{"compound": "Rb4PtAs2", "space_group": "R-3m", "system": "(11-20) surface, 8.7 Å film", "method": "AM05", "remark": "doubtful: it includes the strain energy of another functional's geometry", "surface energy [J/m²]": 0.30}
{"compound": "KLaSSe", "space_group": "R3m", "system": "(11-20) surface, 6.5 Å film", "method": "GGA-PBEsol", "surface energy [J/m²]": 0.72}